Computed values

With transition-state theory on rev-vdW-DF2//r²SCAN+rVV10, we obtain for the reaction [C4H9S]* + Mo(CO)6 → [C4H9S]Mo(CO)5* + CO at a full inhibitor layer of butanethiol (bound by BuSH → C4H9S* + ½ H2; 5.6 per nm²), less one molecule per cell, on clean TiN(100) (surface cell area 1.78 nm², p = 10 Pa) (remark: not checked against measurements; an unconfirmed saddle; the reference layer relaxed to a lower form; with estimated vibrations) a log₁₀ of the net reaction rate per surface site (s⁻¹) at 150 °C, side reactions ignored of -32.5, a log₁₀ of the net reaction rate per surface site (s⁻¹) at 250 °C, side reactions ignored of -26.6 and a log₁₀ of the net reaction rate per surface site (s⁻¹) at 350 °C, side reactions ignored of -22.7.
With transition-state theory on r²SCAN+rVV10, we obtain for the reaction O-H* + InCp → O-In* + CpH (InCp = (cyclopentadienyl)indium) on OH-terminated amorphous HfO2 (6.7 OH nm⁻²) (surface cell area 1.19 nm², p = 10 Pa) (remark: this method missed its lab check on sticking probabilities; one patch of a glass that a learned potential made) a log₁₀ of the net reaction rate per surface site (s⁻¹) at 150 °C, side reactions ignored of 1.9, a log₁₀ of the net reaction rate per surface site (s⁻¹) at 250 °C, side reactions ignored of 1.5, a log₁₀ of the net reaction rate per surface site (s⁻¹) at 350 °C, side reactions ignored of 1.3 and a log₁₀ of the net reaction rate per surface site (s⁻¹) at 450 °C, side reactions ignored of 1.2.
With transition-state theory on r²SCAN+rVV10, we obtain for the reaction [C6H17N2Si]* + CoCp2 → C5H5* + [C6H17N2Si]Co(C5H5)* (CoCp2 = bis(cyclopentadienyl)cobalt) at a full inhibitor layer of bis(dimethylamino)dimethylsilane (bound by SiMe2(NMe2)2 → SiC6H17N2* + ½ H2; 1.9 per nm²) on bare Ru(0001) (1.57 nm² cell, gas at 10 Pa) (remark: not checked against measurements; from a constrained structure, not a true saddle; the final products' energy is unknown; with estimated vibrations) a log₁₀ of the net reaction rate per surface site (s⁻¹) at 150 °C, side reactions ignored of -19.2, a log₁₀ of the net reaction rate per surface site (s⁻¹) at 250 °C, side reactions ignored of -15.7 and a log₁₀ of the net reaction rate per surface site (s⁻¹) at 350 °C, side reactions ignored of -13.3.
Calculations on the reaction Ru(tmm)(CO)3 → Ru(tmm)(CO)2* + CO* (Ru(tmm)(CO)3 = tricarbonyl(trimethylenemethane)ruthenium) at a full inhibitor layer of butyltrihydroxysilane (bound by Si(nBu)(OH)3 → SiC4H11O3* + ½ H2; 5.4 per nm²), less one molecule per cell, on bare Cu(111) (1.48 nm² cell, gas at 10 Pa) with transition-state theory on rev-vdW-DF2//r²SCAN+rVV10 (remark: not checked against measurements; a lower path may exist; a surface atom is drawn up, over an unknown barrier; from a constrained structure, not a true saddle; the final products' energy is unknown; the inhibitors move aside, over an unknown barrier; the reference layer relaxed to a lower form; with estimated vibrations) yield a log₁₀ of the net reaction rate per surface site (s⁻¹) at 150 °C, side reactions ignored of -48.0, a log₁₀ of the net reaction rate per surface site (s⁻¹) at 250 °C, side reactions ignored of -39.1 and a log₁₀ of the net reaction rate per surface site (s⁻¹) at 350 °C, side reactions ignored of -32.9.